First-principles data

When the (010) surface of PtNiGe2 (P21/m) (5.4 Å film) is calculated with HSE06, the vacuum work function is 4.7 eV.